First-principles data

When La₃Ag₃In(010) surface [P1̄, no. 2] (11.2-Å-thick slab) is calculated with r²SCAN+SOC (remark: doubtful: it includes the strain energy of another functional's geometry), the specific surface energy is 0.7 J/m2.

When the (010) surface of Zr3S [Cmcm] (15.0 Å film) is calculated with r²SCAN, the mean NN distance is 2.711 Å, the height difference between the highest and lowest nuclei in the film is 13.76 Å and the min. internuclear distance is 2.659 Å.

We ran MEAM (force field) on CoNi4 [C2/m] and found that its cell volume per atom is 11 Å3/atom.

We ran GGA-PBEsol on CdZnHg2Se3Te [Cm] and found that its mean bond length at the Hg site for 4-fold coordination is 2.699 Å and its mean bond length at the Zn site for 4-fold coordination is 2.508 Å.

We ran vdW-DF-cx on Cs₂NaVO₄(010) surface [P2₁/m, no. 11] (9.2-Å-thick slab) and found that its VBM depth below vacuum is 4.8 eV.

When Zr4Cr2Ti5Mn [Amm2] is calculated with GGA-PBEsol, the formation energy from the elements is 0.0 eV atom⁻¹.

We ran r²SCAN on Sr(Cs) in Cs₂ThBr₅I [I4mm, no. 107] (on 1 of 8 sublattice sites) and found that its net magnetic moment of the simulation cell (spin only) is 1 μ_B and its maximum spin magnetic moment on a single atom is 0.255 μ_B.

We ran B3PW91 on BaMgSi [Pnma, no. 62] and found that its theoretical width of the largest electronic gap close to E_F is 0.788 eV and its theoretical energy of the lowest unoccupied state relative to the highest occupied state is 0.788 eV.

When Y₂FeGa₆ [Fm3̄m, no. 225] is calculated with PET-OMat-S (machine-learned potential), the arithmetic mean of the Voigt and Reuss shear moduli is 30.14 GPa, the E_VRH is 80.18 GPa, the elastic constant C11 is 165.5 GPa, the elastic constant C12 is 35.24 GPa, the elastic constant C44 is 16.95 GPa and the Poisson's ratio ν_H in the Hill approximation is 0.330.

We ran r²SCAN on vanadium on the zirconium site in ZrNiCu₄ [F4̄3m, no. 216] (doped with 25% vanadium) and found that its a is 6.729 Å, its average of the 16 shortest interatomic distances from the doping site is 2.766 Å and its change in average atomic volume is -2.067 %.

We ran GGA-PBEsol on Sc(Zr) in Zr₃PtNiAuZn₃ [P3, no. 143] (on 1 of 9 sublattice sites) and found that its mean density of states in a window of roughly ±0.4 eV centred on E_F is 0.615 states/eV per atom.

We ran N12 on Laᵢ× in La₂PdAs₂ [P6₃/mmc, no. 194] (30-atom cell, chemical potentials of the pure elements) (remark: doubtful: it includes the strain energy of another functional's geometry) and found that its energy of formation is 1.2 eV.

We ran r²SCAN on YbGa [Pm3̄m, no. 221] (remark: doubtful: two programs disagree under PBEsol) and found that its mean density of states in a window of roughly ±0.2 eV centred on E_F is 0.405 states/eV per atom and its Fermi-surface average of v_F is 9.095 10⁵ m/s.

We ran GGA-PBEsol on a neutral In vacancy (site 1 of 2) in In3Al2N5 [R-3m] (40-atom cell, from the pure elements) (remark: doubtful) and found that its energy of formation is 4.0 eV.

We ran LDA (VWN) on NbRu₂Fe(110) surface [P4/mmm, no. 123] (4.4-Å-thick slab) and found that its magnetic moment per atom is 0.8 μB/atom.

We ran r²SCAN on Ta(Ti) in K2NiF4-type strontium orthotitanate (on 1 of 9 sublattice sites) (remark: doubtful) and found that its net magnetic moment of the simulation cell (spin only) is 0.111 μ_B and its maximum spin magnetic moment on a single atom is 0.011 μ_B.

We ran PET-OMAD-S (machine-learned potential) on TiMoAlC [P63mc] and found that its elastic constant C44 is 130.5 GPa, its Poisson's ratio ν_H in the Hill approximation is 0.216, its longitudinal wave velocity of the polycrystalline aggregate is 7.320 km/s, its transverse elastic wave velocity in the polycrystal is 4.404 km/s and its elastic Debye temperature θ_D is 614.4 K.

We ran HSE12 on Ti10ON [P-1] and found that its mean density of states in a window of roughly ±0.4 eV centred on E_F is 0.391 states/eV per atom.

We ran GGA-PBEsol on Fr₂MnCl₄ [I4/mmm, no. 139] and found that its maximum spin magnetic moment on a single atom is 4.352 μ_B.

We ran MS-B86bl on Se(Sn)× in a sheet of PdSnSe₄ (36-atom cell, chemical potentials of the pure elements) (remark: doubtful: it includes the strain energy of another functional's geometry) and found that its energy of formation is 1.8 eV.

When Zn substituting for Pt (5-fold site) in Sr3Pt4Ga7 [P-1] (1 in 8) is calculated with r²SCAN, the mean density of states in a window of roughly ±0.4 eV centred on E_F is 0.403 states/eV per atom.

When Sr₅Mg(101̄0) surface [R32, no. 155] (8.1-Å-thick slab) is calculated with GGA-PBEsol, the mean density of states in a window of roughly ±0.2 eV centred on E_F is 1.160 states/eV per atom.

We ran HSEsol on the (010) surface of BaCuBiSe3 [P21/m] (4.2 Å film) and found that its theoretical band-gap energy is 2.1 eV.

We ran r²SCAN on Ti₅Si(101̄0) surface [R32, no. 155] (7.2-Å-thick slab) and found that its specific surface energy is 2.2 J/m2.

When Sr₂CdSb₂ [Cmc2₁, no. 36] is calculated with PET-OMAD-S (machine-learned potential), the formation energy from the elements is -0.9 eV atom⁻¹.

When an atomically thin sheet of tungsten telluride [P6̄m2, no. 187] (3-layer-thick film) is calculated with vdW-DF-cx (remark: doubtful), the EA is 3.7 eV.

When Ba₄PdCuZn₂(112̄0) surface [P6̄m2, no. 187] (6.7-Å-thick slab) is calculated with HSE (remark: doubtful: it includes the strain energy of another functional's geometry), the specific surface energy is 0.5 J/m2.

When Liᵢ× in Ba₂SnTe₃ [P3̄m1, no. 164] (24-atom cell, chemical potentials of the pure elements) is calculated with HSE (remark: doubtful: it includes the strain energy of another functional's geometry), the energy of formation is 0.0 eV.

We ran GGA-PBEsol on CaAuIn₂(110) surface [Cmcm, no. 63] (8.4-Å-thick slab) and found that its work function φ is 3.2 eV.

When Ptᵢ× in La₂VPt₃Si₄ [P4̄m2, no. 115] (30-atom cell, chemical potentials of the pure elements) is calculated with MACE-MPA-0 (machine-learned potential), the energy of formation is 1.2 eV.

We ran r²SCAN+rVV10 on Pd substituting for Sn in chalcopyrite ZnSnP2 [I-42d] (1 in 8) (remark: doubtful) and found that its substitution energy is 1.5 eV.

We ran GGA-PBEsol on ScZn₂(101̄0) surface [P6₃/mmc, no. 194] (4.5-Å-thick slab) and found that its theoretical band-gap energy is 0.0 eV.